{"formula": "amorphous In-Ga-Zn-O (In:Ga:Zn = 1:1:4)", "case": "O atom (neighbours Zn at 1.92 Å (which has 4 O), Zn at 1.96 Å (4 O), Zn at 1.97 Å (4 O), Zn at 2.03 Å (4 O)), no defects, quench #4, broadening = 1 eV, energy calibrated to expt. ZnO peak", "xc": "LAK with a full core hole on r²SCAN geometries", "remark": "such values missed their lab check; a learned potential made the glass", "onset of the O K-edge absorption (where the cross-section reaches 0.25 Mb) [eV]": 532.45, "centroid of the O K-edge absorption (over 528 to 548 eV) [eV]": 538.70, "peak energy of the O K-edge absorption (1st of 2 peaks) [eV]": 535.4, "peak energy of the O K-edge absorption (2nd of 2 peaks) [eV]": 537.1}
{"formula": "ZnInGaO4", "sg": "R3m", "case": "substitutional titanium impurity at the zinc site", "xc": "r²SCAN with HSE06 band edges", "remark": "a further charge may be stable; this method missed its lab check", "highest stable charge [e]": 2, "lowest stable charge [e]": 0.00}
{"formula": "β-Si3N4(0001) surface terminated with 6.0 NH2 and 6.0 NH per nm²", "case": "band of the rock of NH2 bonded to Si (the lower in wavenumber of 2 such; 2 modes per cell) at the reacting site after the step N-H* + MoCl5 → N-MoCl4* + HCl, cell area 1.5 nm²", "xc": "r²SCAN+rVV10", "remark": "such values missed their lab check in r2SCAN+rVV10; the product may have lower forms; less sure, as it couples to atoms that were held", "harmonic wavenumber (intensity-weighted mean) [cm-1]": 791, "harmonic wavenumber with D in place of H [cm-1]": 609}
{"formula": "CHCHC* → C2H2* + C* step on the Al-terminated (001) facet of θ-CuAl2", "xc": "rev-vdW-DF2", "remark": "this method missed its lab check", "activation barrier from the adsorbed reactant [eV]": 1.13}
{"formula": "Pca2₁ ZrO2 with 6.25% Sc on cation sites and 3.12% F on anion sites", "case": "mechanically free, single Zr30Sc2O62F2 SQS, monodomain, long axis as 1, polarization as 3, sign of P taken from the fluorite reference", "xc": "hybrid DFT (HSE06)", "remark": "not checked against measurements", "piezoelectric constant e33 [C/m²]": -1.29, "piezoelectric constant e31 [C/m²]": -1.98, "piezoelectric constant e32 [C/m²]": -1.73, "piezoelectric constant e15 [C/m²]": -0.35, "piezoelectric constant e24 [C/m²]": 0.57}
{"formula": "gaseous AlCl2(OSiMe3)", "case": "name: dichloro(trimethylsiloxo)aluminium", "xc": "r²SCAN-D4//ωB97X-D3(BJ)", "remark": "not checked against measurements", "vertical ionization energy [eV]": 9.70, "adiabatic ionization energy [eV]": 9.07, "adiabatic electron affinity [eV]": 1.16, "anion vertical detachment energy [eV]": 2.57}
{"formula": "hydroxylated monoclinic ZrO2(-111), with 4.5 bridging OH per nm²", "case": "reaction Ru(tmm)(CO)3 → Ru(tmm)(CO)2* + CO (Ru(tmm)(CO)3 = tricarbonyl(trimethylenemethane)ruthenium) at a full inhibitor layer of butylphosphonic acid (bound by BuPO3H2 + OH* → PC4H10O3* + H2O; 4.5 per nm²), less one molecule per cell,, 1.33 nm² cell, gas at 10 Pa", "xc": "transition-state theory on ωB97M-V//r²SCAN+rVV10", "remark": "not checked against measurements; a surface atom is drawn up, over an unknown barrier; from a constrained structure, not a true saddle; the final products' energy is unknown; the reference layer relaxed to a lower form; with estimated vibrations", "log10 of the net rate per site in s⁻¹, ignoring competing reactions (150 °C)": -67.4, "log10 of the net rate per site in s⁻¹, ignoring competing reactions (250 °C)": -54.7, "log10 of the net rate per site in s⁻¹, ignoring competing reactions (350 °C)": -46.0}
{"formula": "Al(CH3)Cl2(ads) → AlCl2(ads) + CH3(ads) on Rh(211)", "xc": "r²SCAN+rVV10//rev-vdW-DF2", "remark": "the same calculation in rev-vdW-DF2 missed its lab check; the slab's lower magnetic state isn't used", "activation barrier from the adsorbed reactant [eV]": 0.07, "energy of the transition state relative to the gas-phase reactant [eV]": -3.23}
{"formula": "monoclinic HfO2", "sg": "P21/c", "case": "N on O's site next to Si on Hf's site, charge +2, spin 1/2, on the O site with 3 Hf at a mean 2.08 Å, about C1 symmetry, nucleus: O with 1 Si at 1.71 Å and 2 Hf at 2.15 to 2.19 Å, 2.38 Å from the atom with the most spin", "xc": "r²SCAN on HSE06 geometries", "quadrupole coupling eQVzz/h of ¹⁷O [MHz]": -3.63, "net spin on the atom (in its Voronoi cell) [electrons]": 0.043}
{"formula": "SO4(2−) (solvent: water)", "case": "singlet; ligand, in any protonation state: sulfate", "xc": "B3LYP-D4/C-PCM with 12 explicit outer waters", "mean number of hydrogen bonds donated to the outer waters": 0.0, "mean number of hydrogen bonds accepted from the outer waters": 9.7}
{"formula": "single Hf adatom on freestanding graphene with a divacancy passivated by 4 H atoms, one per edge atom", "xc": "RPBE on r²SCAN+rVV10 geometries", "remark": "the same calculation in r2SCAN+rVV10 missed its lab check", "energy relative to the free atom (at the transition state for passing through) [eV]": -1.34, "energy relative to an adatom on the pristine sheet (at the transition state for passing through) [eV]": -0.46}
{"formula": "zinc-blende GaP", "sg": "F-43m", "case": "substitutional copper impurity at the gallium site, charge state -2", "xc": "DFT (r2SCAN)", "distance from Cu to P (the 4 nearest P) [Å]": 2.27, "stretching force constant between Cu and P (the 4 nearest P) [eV/Å²]": 4.3}
{"formula": "isolated system of one neutral scandium atom and one neutral bismuth atom", "case": "lowest electronic state found, relative to the separated-atom limit", "xc": "scalar-relativistic MP2", "remark": "not checked against measurements; lacks spin-orbit coupling, which matters here", "interaction energy (1.8 Å apart) [eV]": 8.201, "interaction energy (2 Å apart) [eV]": 1.991, "interaction energy (2.2 Å apart) [eV]": -0.725, "interaction energy (2.4 Å apart) [eV]": -1.719}
{"formula": "bare CoSi2(111), ending in a Si-Co-Si trilayer", "case": "surface Si atom (bonded to 3 Co and 2 Si, and to Co of the adsorbate; 0.1 Å below the adsorbate-free surface's top heavy atom) beside intact adsorbed Co(CO)3(NO), coverage 0.91 per nm²", "xc": "r²SCAN+rVV10", "remark": "at best metastable, as a reacted form is lower", "shortest bond length Si-Co [Å]": 2.22, "longest bond length Si-Co [Å]": 2.25, "shortest bond length Si-Si [Å]": 2.47, "longest bond length Si-Si [Å]": 2.60, "bond length Si-Co (to the adsorbate) [Å]": 2.35}
{"formula": "wurtzite GaN", "case": "substitutional iridium impurity at the gallium site, spin-polarized, total moment 0 μB at charge state +2 and 1 μB at charge state +1", "xc": "DD-r²SCAN", "remark": "such values missed their lab check", "vertical emission energy if radiative (electron capture at charge +2) [eV]": 1.50, "vertical photoionization energy (electron release from charge +1) [eV]": 2.80, "vertical emission energy if radiative (hole capture at charge +1) [eV]": 0.89, "vertical photoionization energy (hole release from charge +2) [eV]": 2.19}
{"formula": "clean Si0.75Ge0.25(001)-(2×1) strained to Si (−1.0%)", "case": "reaction AsH3(g) → AsH2* + H* (dissociative adsorption; AsH2 goes to the Si atom and H to the Ge atom) at the two atoms of one dimer (bare Si and bare Ge), 2.36 nm² surface cell", "xc": "rev-vdW-DF2//r²SCAN+rVV10", "remark": "r2SCAN+rVV10 missed its lab check on barriers; one random arrangement of the alloy", "activation barrier (from the adsorbed state) [eV]": 0.71, "transition-state energy (relative to the separated reactants) [eV]": -0.12, "reverse barrier [eV]": 1.59}
{"formula": "wet chemical oxidation of the Ge-Sn bond in GeSn (cluster model GeH3-SnH3) by aqueous H2O2", "case": "+3 explicit H2O, 1 M etchant, 1-step oxidation", "xc": "LC-ωPBE-D3(BJ)/SMD//B3LYP-D4", "remark": "this method missed its lab check; the change with temperature is unreliable", "log10 of the Eyring rate per bond in s⁻¹ (80 °C, 1 mol/L of etchant)": -15.2}
{"formula": "(benzene)(1,3-cyclohexadiene)ruthenium adsorbed on Si(100)-(2×1), with one Cl on each dimer atom", "case": "coverage 0.85 per nm², intact", "xc": "rev-vdW-DF2//r²SCAN+rVV10", "remark": "not checked against measurements; the gap nearly closes, so it's sensitive to the cell and method", "adsorption energy (negative if bound) [eV]": -0.52}
{"formula": "splitting of chemisorbed NH3 into adsorbed NH2 and a hydrogen adatom on Si-terminated C54-type TiSi2(111)", "xc": "harmonic transition-state theory on r²SCAN+rVV10//rev-vdW-DF2", "remark": "the same calculation in rev-vdW-DF2 missed its lab check on barriers", "log10 of the forward rate constant in s⁻¹ (200 °C)": 3.9, "log10 of the forward rate constant in s⁻¹ (300 °C)": 5.4, "log10 of the forward rate constant in s⁻¹ (400 °C)": 6.4, "log10 of the backward rate constant in s⁻¹ (300 °C, per site at unit coverages)": 1.5, "log10 of the reaction probability per collision from the gas (300 °C)": -4.5}
{"formula": "Cu(111) without adsorbates", "case": "one impact of a neutral 35 eV Ar atom, normally incident, aimed 0.71 Å from one top-layer Cu atom and 1.90 Å from another, substrate temperature 0 K, depths relative to the highest substrate atom, negative above it", "xc": "r²SCAN molecular dynamics", "remark": "one trajectory, not a mean", "distance from the projectile to its nearest atom (at 1 fs) [Å]": 3.99, "distance from the projectile to its nearest atom (at 6 fs) [Å]": 3.35, "distance from the projectile to its nearest atom (at 11 fs) [Å]": 2.72, "distance from the projectile to its nearest atom (at 16 fs) [Å]": 2.10, "distance from the projectile to its nearest atom (at 21.3 fs) [Å]": 1.54, "distance from the projectile to its nearest atom (at 25.2 fs) [Å]": 1.38}
{"formula": "(100)-oriented Si0.5Ge0.5 (2×1 surface reconstruction, termination of 1 Cl/dimer atom)", "case": "one impact of a neutral 25 eV Ar atom, incident along the normal, aimed at a point 0.1 Å from the middle of the widest gap between the top atoms, on a line that passes 1.85 Å from Ge 1.2 Å below the top and 0.23 Å from Ge 2.5 Å below the top, slab at 0 K, depths below the host's highest atom, negative above it", "xc": "r²SCAN molecular dynamics", "remark": "one trajectory, not a mean", "distance from the projectile to its nearest atom (at 37.1 fs) [Å]": 2.68, "distance from the projectile to its nearest atom (at 43.3 fs) [Å]": 2.32, "distance from the projectile to its nearest atom (at 57.2 fs) [Å]": 1.60, "distance from the projectile to its nearest atom (at 70.1 fs) [Å]": 2.22, "distance from the projectile to its nearest atom (at 129.8 fs) [Å]": 3.13, "distance from the projectile to its nearest atom (at 183.8 fs) [Å]": 3.03}
{"formula": "aqueous species VO2F2(OH)²⁻", "case": "trigonal-bipyramidal geometry, singlet state", "xc": "B3LYP-D4/C-PCM with no outer waters", "O-H bond length of the most positive H [Å]": 0.969, "zero-point energy [kJ/mol]": 60.2, "coordination number of V": 5}
{"formula": "Sc-doped wurtzite AlN with Sc on 50% of cation sites, confined to alternate (0001) planes", "case": "Al24Sc24N48 supercell, zero stress", "xc": "DFT (r2SCAN)", "static permittivity perpendicular to c (at fixed strain)": 10.60, "static permittivity along c (at fixed strain)": 12.14}
{"formula": "amorphous In-Ga-Zn-O (In:Ga:Zn = 1:3:2)", "case": "Ga atom (bonded to 5 O; to 4 O without the defect; 3.39 Å from the defect) at interstitial H (charge -1; as a hydroxyl; nearest metals Zn at 2.6 Å, Ga at 2.6 Å, Ga at 2.7 Å, In at 3.3 Å and In at 3.3 Å)", "xc": "DFT (r2SCAN)", "remark": "not checked against measurements; a learned potential made the glass; metals trap two of the electrons, and in HSE06 such forms are almost never as stable as charge +1; without the cell's charged background, about 0.2 eV higher per unit of positive charge; with the core hole its sign may differ", "initial-state Ga 1s binding-energy shift (relative to its element's mean in the defect-free film) [eV]": -0.05, "initial-state Ga 1s binding-energy shift (relative to the same atom without the defect) [eV]": -0.34}